{"compound": "Ir₃NiCa₂Si₄", "space_group": "P4̄m2", "method": "r2SCAN meta-GGA", "number of 3d electrons per nickel atom in filled states": 8.9, "occupied Ni 3d band center relative to the Fermi level [eV]": -2.37, "number of 5d electrons per iridium atom in filled states": 8.3, "occupied Ir 5d band center relative to the Fermi level [eV]": -3.56, "number of 3p electrons per silicon atom in filled states": 3.0, "occupied Si 3p band center relative to the Fermi level [eV]": -4.20}
{"compound": "La3AgAl3Ge2", "space_group": "P-62m", "method": "r2SCAN meta-GGA", "number of 5d electrons per lanthanum atom in filled states": 2.2, "occupied La 5d band center relative to the Fermi level [eV]": -2.28, "number of 4f electrons per lanthanum atom in filled states": 0.2, "occupied La 4f band center relative to the Fermi level [eV]": -1.67, "number of 4d electrons per silver atom in filled states": 9.6, "occupied Ag 4d band center relative to the Fermi level [eV]": -5.77}
{"compound": "TcAg₂TlCl₈", "space_group": "P1̄", "method": "r2SCAN+rVV10", "number of 6s electrons per thallium atom in filled states": 1.6, "DOS-weighted average of E − E_VBM over occupied Tl 6s states [eV]": -4.72, "number of 6p electrons per thallium atom in filled states": 1.1, "number of 4d electrons per silver atom in filled states": 9.9, "DOS-weighted average of E − E_VBM over occupied Ag 4d states [eV]": -2.31, "number of 4d electrons per technetium atom in filled states": 5.2}
{"compound": "VAlSbO₆", "space_group": "P4₂nm", "method": "r2SCAN+U", "number of 3p electrons per aluminum atom in filled states": 0.6, "DOS-weighted average of E − E_VBM over occupied Al 3p states [eV]": -4.54, "number of 3d electrons per vanadium atom in filled states": 2.9, "DOS-weighted average of E − E_VBM over occupied V 3d states [eV]": -2.82, "number of 5s electrons per antimony atom in filled states": 0.7, "DOS-weighted average of E − E_VBM over occupied Sb 5s states [eV]": -8.61}
{"compound": "AlGaY₂Ge", "space_group": "Pmmn", "method": "r2SCAN meta-GGA", "number of 4d electrons per yttrium atom in filled states": 2.0, "occupied Y 4d band center relative to the Fermi level [eV]": -2.03, "number of 4s electrons per gallium atom in filled states": 1.1, "occupied Ga 4s band center relative to the Fermi level [eV]": -6.32, "number of 4p electrons per gallium atom in filled states": 2.4, "occupied Ga 4p band center relative to the Fermi level [eV]": -2.11}
{"compound": "Ga₄Pd₃RhLa₂", "space_group": "P4̄m2", "method": "r2SCAN meta-GGA", "number of 4d electrons per palladium atom in filled states": 9.2, "occupied Pd 4d band center relative to the Fermi level [eV]": -3.60, "number of 4s electrons per gallium atom in filled states": 1.2, "occupied Ga 4s band center relative to the Fermi level [eV]": -6.63, "number of 4p electrons per gallium atom in filled states": 2.0, "occupied Ga 4p band center relative to the Fermi level [eV]": -2.77}
{"compound": "BiNaKFr", "space_group": "P3̄m1", "method": "r2SCAN+rVV10", "number of 3p electrons per potassium atom in filled states": 6.0, "DOS-weighted average of E − E_VBM over occupied K 3p states [eV]": -14.76, "number of 6s electrons per bismuth atom in filled states": 1.8, "DOS-weighted average of E − E_VBM over occupied Bi 6s states [eV]": -9.16, "number of 6p electrons per bismuth atom in filled states": 4.7, "DOS-weighted average of E − E_VBM over occupied Bi 6p states [eV]": -0.47}
{"compound": "Cs3Rb(SeO3)2", "space_group": "P-3m1", "method": "r2SCAN+rVV10", "number of 5p electrons per cesium atom in filled states": 5.9, "DOS-weighted average of E − E_VBM over occupied Cs 5p states [eV]": -6.82, "number of 4p electrons per rubidium atom in filled states": 5.9, "DOS-weighted average of E − E_VBM over occupied Rb 4p states [eV]": -9.01, "number of 4p electrons per selenium atom in filled states": 2.2, "DOS-weighted average of E − E_VBM over occupied Se 4p states [eV]": -4.33}
{"compound": "Ir₂GdB₂", "space_group": "Fddd", "method": "r2SCAN meta-GGA", "number of 2p electrons per boron atom in filled states": 2.5, "occupied B 2p band center relative to the Fermi level [eV]": -4.60}
{"compound": "BiSrBaF₂", "space_group": "I4mm", "method": "r2SCAN+rVV10", "number of 5p electrons per barium atom in filled states": 6.0, "occupied Ba 5p band center relative to the Fermi level [eV]": -13.66, "number of 6s electrons per bismuth atom in filled states": 1.9, "occupied Bi 6s band center relative to the Fermi level [eV]": -10.18, "number of 6p electrons per bismuth atom in filled states": 4.3, "occupied Bi 6p band center relative to the Fermi level [eV]": -1.51}
{"compound": "Zn₆AuPt₅", "space_group": "Cmmm", "method": "r2SCAN meta-GGA", "number of 5d electrons per platinum atom in filled states": 9.3, "occupied Pt 5d band center relative to the Fermi level [eV]": -3.52, "number of 5d electrons per gold atom in filled states": 9.7, "occupied Au 5d band center relative to the Fermi level [eV]": -5.41, "number of 3d electrons per zinc atom in filled states": 10, "occupied Zn 3d band center relative to the Fermi level [eV]": -7.61}
{"compound": "AgPd₂Se", "space_group": "Cmcm", "method": "r2SCAN meta-GGA", "number of 4d electrons per palladium atom in filled states": 9.3, "occupied Pd 4d band center relative to the Fermi level [eV]": -2.72, "number of 4d electrons per silver atom in filled states": 9.8, "occupied Ag 4d band center relative to the Fermi level [eV]": -4.35, "number of 4p electrons per selenium atom in filled states": 4.3, "occupied Se 4p band center relative to the Fermi level [eV]": -4.64}
{"compound": "Ru₂CoZr₃", "space_group": "P4/mmm", "method": "r2SCAN meta-GGA", "number of 4d electrons per zirconium atom in filled states": 3.0, "occupied Zr 4d band center relative to the Fermi level [eV]": -2.64, "number of 3d electrons per cobalt atom in filled states": 7.7, "occupied Co 3d band center relative to the Fermi level [eV]": -2.39, "number of 4d electrons per ruthenium atom in filled states": 7.4, "occupied Ru 4d band center relative to the Fermi level [eV]": -2.68}
{"compound": "Al₅IrSc₆", "space_group": "Cmmm", "method": "r2SCAN meta-GGA", "number of 3d electrons per scandium atom in filled states": 2.0, "occupied Sc 3d band center relative to the Fermi level [eV]": -2.24, "number of 5d electrons per iridium atom in filled states": 8.0, "occupied Ir 5d band center relative to the Fermi level [eV]": -3.21, "number of 3p electrons per aluminum atom in filled states": 2.4, "occupied Al 3p band center relative to the Fermi level [eV]": -2.87}
{"compound": "Sn₂PtCs", "space_group": "Cmcm", "method": "r2SCAN meta-GGA", "number of 5p electrons per tin atom in filled states": 2.7, "occupied Sn 5p band center relative to the Fermi level [eV]": -2.71}
{"compound": "ZnZr₂ScO", "space_group": "P4/mmm", "method": "r2SCAN meta-GGA", "number of 2p electrons per oxygen atom in filled states": 4.8, "occupied O 2p band center relative to the Fermi level [eV]": -7.57}
{"compound": "Pd₃NiZrHf₂As₄", "space_group": "Pm", "method": "r2SCAN meta-GGA", "number of 5d electrons per hafnium atom in filled states": 3.1, "occupied Hf 5d band center relative to the Fermi level [eV]": -3.24, "number of 4d electrons per zirconium atom in filled states": 3.0, "occupied Zr 4d band center relative to the Fermi level [eV]": -2.97, "number of 3d electrons per nickel atom in filled states": 8.9, "occupied Ni 3d band center relative to the Fermi level [eV]": -2.03}
{"compound": "FeCsAsF₆", "space_group": "C2", "method": "r2SCAN+U", "number of 5p electrons per cesium atom in filled states": 6.0, "DOS-weighted average of E − E_VBM over occupied Cs 5p states [eV]": -7.26, "number of 3d electrons per iron atom in filled states": 6.1, "DOS-weighted average of E − E_VBM over occupied Fe 3d states [eV]": -3.08, "number of 4s electrons per arsenic atom in filled states": 1.6, "DOS-weighted average of E − E_VBM over occupied As 4s states [eV]": -8.49}
{"compound": "AlY₆Te₅", "space_group": "C2/m", "method": "r2SCAN+rVV10", "number of 5p electrons per tellurium atom in filled states": 4.5, "occupied Te 5p band center relative to the Fermi level [eV]": -4.30}
{"compound": "Rb₂Se₃O₇", "space_group": "P1̄", "method": "r2SCAN meta-GGA", "number of 4p electrons per rubidium atom in filled states": 6.0, "DOS-weighted average of E − E_VBM over occupied Rb 4p states [eV]": -8.80, "number of 4p electrons per selenium atom in filled states": 2.2, "DOS-weighted average of E − E_VBM over occupied Se 4p states [eV]": -4.54, "number of 2p electrons per oxygen atom in filled states": 4.9, "DOS-weighted average of E − E_VBM over occupied O 2p states [eV]": -2.33}
{"compound": "Ba2CaTe2", "space_group": "P4/mbm", "method": "r2SCAN+rVV10", "number of 5p electrons per barium atom in filled states": 6.0, "occupied Ba 5p band center relative to the Fermi level [eV]": -14.76, "number of 5s electrons per tellurium atom in filled states": 1.9, "occupied Te 5s band center relative to the Fermi level [eV]": -11.90, "number of 5p electrons per tellurium atom in filled states": 5.4, "occupied Te 5p band center relative to the Fermi level [eV]": -3.65}
{"compound": "KAgIrF6", "space_group": "P312", "method": "r2SCAN meta-GGA", "number of 2p electrons per fluorine atom in filled states": 5.6, "DOS-weighted average of E − E_VBM over occupied F 2p states [eV]": -4.66}
{"compound": "Tl₃IBrF", "space_group": "P2₁/m", "method": "r2SCAN+rVV10", "number of 6s electrons per thallium atom in filled states": 1.8, "DOS-weighted average of E − E_VBM over occupied Tl 6s states [eV]": -3.59, "number of 6p electrons per thallium atom in filled states": 0.8, "DOS-weighted average of E − E_VBM over occupied Tl 6p states [eV]": -2.89, "number of 5p electrons per iodine atom in filled states": 5.2, "DOS-weighted average of E − E_VBM over occupied I 5p states [eV]": -1.18}
{"compound": "InRb₃Br₆", "space_group": "P2₁/c", "method": "r2SCAN+rVV10", "number of 4p electrons per rubidium atom in filled states": 6.0, "DOS-weighted average of E − E_VBM over occupied Rb 4p states [eV]": -8.94, "number of 5s electrons per indium atom in filled states": 0.9, "DOS-weighted average of E − E_VBM over occupied In 5s states [eV]": -5.21, "number of 5p electrons per indium atom in filled states": 1.5, "number of 4p electrons per bromine atom in filled states": 5.6}
{"compound": "Bi2FeTiO6", "space_group": "Pm", "method": "r2SCAN+U", "number of 3d electrons per titanium atom in filled states": 1.9, "DOS-weighted average of E − E_VBM over occupied Ti 3d states [eV]": -4.64, "number of 2p electrons per oxygen atom in filled states": 5.0, "DOS-weighted average of E − E_VBM over occupied O 2p states [eV]": -4.08}
{"compound": "half-Heusler BiNiY", "method": "r2SCAN meta-GGA", "number of 4d electrons per yttrium atom in filled states": 2.2, "DOS-weighted average of E − E_VBM over occupied Y 4d states [eV]": -2.51, "number of 3d electrons per nickel atom in filled states": 9.0, "DOS-weighted average of E − E_VBM over occupied Ni 3d states [eV]": -1.78, "number of 6s electrons per bismuth atom in filled states": 1.6, "DOS-weighted average of E − E_VBM over occupied Bi 6s states [eV]": -11.51}
{"compound": "Rb2KMn3Br9", "space_group": "R-3m", "method": "r2SCAN+U+rVV10", "number of 4p electrons per rubidium atom in filled states": 6.0, "DOS-weighted average of E − E_VBM over occupied Rb 4p states [eV]": -9.84, "number of 3p electrons per potassium atom in filled states": 6.0, "DOS-weighted average of E − E_VBM over occupied K 3p states [eV]": -13.04, "number of 3d electrons per manganese atom in filled states": 5.2, "DOS-weighted average of E − E_VBM over occupied Mn 3d states [eV]": -3.19}
{"compound": "Au₄Y₃La₃", "space_group": "Amm2", "method": "r2SCAN meta-GGA", "number of 5d electrons per lanthanum atom in filled states": 2.4, "occupied La 5d band center relative to the Fermi level [eV]": -1.93, "number of 4f electrons per lanthanum atom in filled states": 0.2, "occupied La 4f band center relative to the Fermi level [eV]": -1.86, "number of 4d electrons per yttrium atom in filled states": 1.9, "occupied Y 4d band center relative to the Fermi level [eV]": -1.58}
{"compound": "Cs₅PTe", "space_group": "P4/mmm", "method": "r2SCAN+rVV10", "number of 5p electrons per cesium atom in filled states": 6.0, "DOS-weighted average of E − E_VBM over occupied Cs 5p states [eV]": -10.31, "number of 3p electrons per phosphorus atom in filled states": 4.8, "DOS-weighted average of E − E_VBM over occupied P 3p states [eV]": -0.56, "number of 5s electrons per tellurium atom in filled states": 1.9, "DOS-weighted average of E − E_VBM over occupied Te 5s states [eV]": -10.77}
{"compound": "Tl3Bi3PaS8", "space_group": "R-3m", "method": "r2SCAN+rVV10", "number of 6s electrons per thallium atom in filled states": 1.9, "DOS-weighted average of E − E_VBM over occupied Tl 6s states [eV]": -5.57, "number of 6p electrons per thallium atom in filled states": 0.9, "number of 6s electrons per bismuth atom in filled states": 2.0, "DOS-weighted average of E − E_VBM over occupied Bi 6s states [eV]": -11.28, "number of 6p electrons per bismuth atom in filled states": 2.1}
{"compound": "PbTcCl6", "space_group": "C2/m", "method": "r2SCAN+rVV10", "number of 6s electrons per lead atom in filled states": 2.0, "DOS-weighted average of E − E_VBM over occupied Pb 6s states [eV]": -6.63, "number of 6p electrons per lead atom in filled states": 1.2, "number of 4d electrons per technetium atom in filled states": 5.1, "DOS-weighted average of E − E_VBM over occupied Tc 4d states [eV]": -2.90, "number of 3p electrons per chlorine atom in filled states": 5.4}
{"compound": "Pd₂Y₅As", "space_group": "I4/mcm", "method": "r2SCAN meta-GGA", "number of 4d electrons per yttrium atom in filled states": 2.0, "occupied Y 4d band center relative to the Fermi level [eV]": -1.90, "number of 4d electrons per palladium atom in filled states": 9.2, "occupied Pd 4d band center relative to the Fermi level [eV]": -3.67, "number of 4s electrons per arsenic atom in filled states": 1.6, "occupied As 4s band center relative to the Fermi level [eV]": -11.16}